Simulation summary

Crystal & Case & Method & Remark & Shortest Hf–O bond length [Å] & Longest Hf-O bond distance [Å] & Shortest Hf(adsorbate)–O(surface) bond length [Å] & Maximum bond length r_max(Hf–O_surf) [Å] & Height relative to the topmost heavy atom of the surface before adsorption [Å] \\
\hline
hydroxylated monoclinic HfO2(-111), with 2.3 terminal OH and 2.3 bridging OH per nm² & Hf atom (in C12H27HfO3; bonded to 3 O, and to 2 O of the surface) of the adsorbed product of the step O-H* + Hf(OtBu)4 → O-Hf(OtBu)3* + tBuOH, coverage 0.76 per nm² & r²SCAN+rVV10 & the product may have lower forms & 1.96 & 2.08 & 1.92 & 2.16 & 0.9 \\